Simulation summary

## BiGaAs2 (R3m)
rev-vdW-DF2 results
formation energy: 0.1 eV per atom